We ran r2SCAN meta-GGA on Au1 V3 (space group Cmmm, #65) and found that its electric field gradient Vzz at Au is 11.6 ×10²¹ V/m², its (Vxx − Vyy)/Vzz at the Au site is 0.05, its Au quadrupolar coupling constant CQ (absolute value) is 154 MHz and its highest-frequency Au NQR line is 77.0 MHz.
When SrHgTc2O8 (space group P-3m1) is calculated with r²SCAN+rVV10, the electric field gradient Vzz at Hg is 0.54 ×10²¹ V/m² and the (Vxx − Vyy)/Vzz at the Hg site is 0.00.
When Cs2 O6 Os1 Tl3 (space group C2/m, #12) is calculated with r2SCAN meta-GGA, the electric field gradient Vzz at Os is 15.5 ×10²¹ V/m² and the (Vxx − Vyy)/Vzz at the Os site is 0.79.
When As1 Au2 Cs1 Se4 (space group I222, #23) is calculated with r²SCAN+rVV10, the electric field gradient Vzz at Au is -43.2 ×10²¹ V/m² and the (Vxx − Vyy)/Vzz at the Au site is 0.28.
We ran r2SCAN meta-GGA on Au1 Pt2 Zr1 (space group I4/mmm, #139) and found that its electric field gradient Vzz at Pt is 1.94 ×10²¹ V/m² and its (Vxx − Vyy)/Vzz at the Pt site is 0.00.
We ran r2SCAN meta-GGA on Ba3 Ir1 N3 (space group P6₃/m, #176) and found that its electric field gradient Vzz at Ir is 3.60 ×10²¹ V/m² and its (Vxx − Vyy)/Vzz at the Ir site is 0.00.
We ran r²SCAN+rVV10 on Ba3 Ir1 Sr1 (space group Cc, #9) and found that its electric field gradient Vzz at Sr is -4.12 ×10²¹ V/m², its (Vxx − Vyy)/Vzz at the Sr site is 0.11, its Sr quadrupolar coupling constant CQ (absolute value) is 30.4 MHz, its highest-frequency Sr NQR line is 5.06 MHz, its electric field gradient Vzz at Ir is -6.39 ×10²¹ V/m² and its (Vxx − Vyy)/Vzz at the Ir site is 0.70.
When Pt4 Ti11 Zn9 (space group Cmmm, #65) is calculated with r2SCAN meta-GGA, the electric field gradient Vzz at Pt is 21.2 ×10²¹ V/m² and the (Vxx − Vyy)/Vzz at the Pt site is 0.56.
When Au2 Ge1 La1 (space group P6₃/mmc, #194) is calculated with r2SCAN meta-GGA, the electric field gradient Vzz at Au is 3.06 ×10²¹ V/m² and the (Vxx − Vyy)/Vzz at the Au site is 0.00.
We ran r2SCAN meta-GGA on Au2 Ni3 Sn2 (space group R3̄m, #166) and found that its electric field gradient Vzz at Au is -9.92 ×10²¹ V/m², its (Vxx − Vyy)/Vzz at the Au site is 0.00, its Au quadrupolar coupling constant CQ (absolute value) is 131 MHz and its highest-frequency Au NQR line is 65.6 MHz.
We ran r2SCAN meta-GGA on Au1 Pd15 Sn4 (space group P4/mmm, #123) and found that its electric field gradient Vzz at Au is 2.36 ×10²¹ V/m², its (Vxx − Vyy)/Vzz at the Au site is 0.00, its Au quadrupolar coupling constant CQ (absolute value) is 31.2 MHz and its highest-frequency Au NQR line is 15.6 MHz.
When F6 Hg1 Sc1 Tl1 (space group P312, #149) is calculated with r2SCAN meta-GGA, the electric field gradient Vzz at Hg is 12.0 ×10²¹ V/m², the (Vxx − Vyy)/Vzz at the Hg site is 0.00, the Hg quadrupolar coupling constant CQ (absolute value) is 112 MHz and the highest-frequency Hg NQR line is 56.0 MHz.
We ran r2SCAN meta-GGA on Au1 Ba1 Ge2 Si1 Sr1 (space group Fmmm, #69) and found that its electric field gradient Vzz at Au is 36.1 ×10²¹ V/m², its (Vxx − Vyy)/Vzz at the Au site is 0.22, its Au quadrupolar coupling constant CQ (absolute value) is 478 MHz and its highest-frequency Au NQR line is 241 MHz.
When SnSb2Te4 (space group R-3m) is calculated with r²SCAN+rVV10, the electric field gradient Vzz at Sn is 0.33 ×10²¹ V/m², the electric field gradient Vzz at Sb is -0.44 ×10²¹ V/m², the (Vxx − Vyy)/Vzz at the Sb site is 0.00, the Sb quadrupolar coupling constant CQ (absolute value) is 5.78 MHz and the highest-frequency Sb NQR line is 1.74 MHz.
When Mo12 Pt1 Si3 (space group Pmmm, #47) is calculated with r2SCAN meta-GGA, the electric field gradient Vzz at Pt is 2.23 ×10²¹ V/m² and the (Vxx − Vyy)/Vzz at the Pt site is 0.01.
When TbOsB2 (space group Pnma) is calculated with r2SCAN meta-GGA, the electric field gradient Vzz at Os is 16.4 ×10²¹ V/m², the (Vxx − Vyy)/Vzz at the Os site is 0.75, the Os quadrupolar coupling constant CQ (absolute value) is 340 MHz, the highest-frequency Os NQR line is 185 MHz, the electric field gradient Vzz at B is 0.31 ×10²¹ V/m² and the (Vxx − Vyy)/Vzz at the B site is 0.99.